Simulation summary

formula	space group	case	method	remark	substitution energy [eV]
Hg3SeTe2	#156	antimony substitutional on tellurium (SbTe) (site 3 of 4), on 1 of 16 sublattice sites	HSE	doubtful: it includes the strain energy of another functional's geometry	1.13
α-GeTe	R3m	Ti substituting for Ge, 1 in 16	PET-OMat-S (machine-learned potential)	-	-0.28
Au3Cu2Zn3	#189	gallium substitutional on gold (GaAu), on 1 of 9 sublattice sites	GGA-PBEsol	doubtful: the k-mesh, or the interpolation on it, may be too coarse	0.19
In3Ga2Al3As8	Cm	B substituting for Al (site 1 of 3), 1 in 9	GGA-PBEsol	-	1.73
KAgCO3	Ibca	S substituting for O (4-fold site), 1 in 12	HSE	-	2.13
ZrIBr2	Ama2	Cl substituting for I, 1 in 8	DFT-LDA	-	-0.78
Mg2Fe3P	#166	ruthenium substitutional on iron (RuFe), on 1 of 12 sublattice sites	DFT-LDA	not the ground state; doubtful: it includes the strain energy of another functional's geometry	0.04
ordered Mg0.5Hg0.5Te	#156	lithium substitutional on magnesium (LiMg), on 1 of 9 sublattice sites	DFT-LDA	doubtful: it includes the strain energy of another functional's geometry	0.75
MnAl12	Im-3	Zn substituting for Al, 1 in 24	optPBE-vdW	doubtful: it includes the strain energy of another functional's geometry	0.21
Ag2Al2SSe3	#5	iodine substitutional on sulfur (IS), on 1 of 4 sublattice sites	SCAN+rVV10	doubtful: it includes the strain energy of another functional's geometry	2.77
perovskite CsCdF3	-	magnesium substitutional on cadmium (MgCd), on 1 of 7 sublattice sites	r²SCAN	-	-3.90
RbKPtTe2	#44	cesium substitutional on rubidium (CsRb), on 1 of 8 sublattice sites	mBEEF	doubtful: it includes the strain energy of another functional's geometry	0.08
Na3Mn2SbO6	#12	zinc substitutional on manganese (ZnMn), on 1 of 6 sublattice sites	r2SCAN+rVV10	-	0.70
Pt2SSe2Te	Cm	P substituting for S (site 1 of 2), 1 in 6	PET-MAD-S 1.6 (machine-learned potential)	doubtful: it includes the strain energy of another functional's geometry	0.47
IrGe4	P3121	Pt substituting for Ir, 1 in 6	r²SCAN	-	0.11
Ta4MoSSe9	#8	bismuth substitutional on selenium (BiSe) (site 9 of 9), on 1 of 27 sublattice sites	optB88-vdW	doubtful: it includes the strain energy of another functional's geometry	2.14
chalcopyrite CuGaSe2	#122	gold substitutional on copper (AuCu), on 1 of 10 sublattice sites	HSE	doubtful: it includes the strain energy of another functional's geometry	0.90
BaIr2Ga3	#63	aluminum substitutional on gallium (AlGa) (6-fold site), on 1 of 12 sublattice sites	r²SCAN	-	-0.49
L1₂-ordered Pt3Ag	-	calcium substitutional on silver (CaAg), on 1 of 8 sublattice sites	r²SCAN	-	-2.30
C15 NbCo2	#227	vanadium substitutional on cobalt, on 1 of 16 sublattice sites	BEEF-vdW	-	-0.41
wurtzite-stannite Cu2ZnSiS4	-	carbon substitutional on silicon (CSi), on 1 of 4 sublattice sites	GGA-PBEsol	-	3.85
Ti10Sn7	P-31m	Mo substituting for Ti (14-fold site), 1 in 20	r²SCAN	-	0.75
CsCl-type ScRu	-	zirconium substitutional on scandium (ZrSc), on 1 of 16 sublattice sites	GGA-PBEsol	-	-0.59
4H-SiC	P63mc	P substituting for C (site 2 of 2), 1 in 16	PET-MAD-S 1.6+D3(BJ) (machine-learned potential)	-	1.81
Y3ScIn4N8	#8	titanium substitutional on indium (TiIn) (site 3 of 4), on 1 of 8 sublattice sites	HSE	-	-2.84
WMo2SnS8	#187	selenium substitutional on sulfur (SeS) (site 1 of 4), on 1 of 24 sublattice sites	rVV10	-	0.55
Hf2ZrTiSe8	#1	chlorine substitutional on selenium (ClSe) (site 4 of 8), on 1 of 16 sublattice sites	optPBE-vdW	-	-0.70
Co3Si	P63/mmc	W substituting for Si, 1 in 6	HSE	-	1.93
Ca2SnO4	#55	rhodium substitutional on calcium (RhCa), on 1 of 8 sublattice sites	r²SCAN	doubtful: it includes the strain energy of another functional's geometry	7.01
La2Zn3Ge	#25	mercury substitutional on zinc (HgZn) (next to 2 Ge and 1 Zn), on 1 of 12 sublattice sites	MACE-MPA-0 (machine-learned potential)	-	0.14
In2GaAs2Sb	#164	silicon substitutional on gallium (SiGa), on 1 of 4 sublattice sites	HSE	-	0.61
CaGa2As2	#194	mercury substitutional on gallium (HgGa), on 1 of 28 sublattice sites	DFT-LDA	doubtful: it includes the strain energy of another functional's geometry	0.52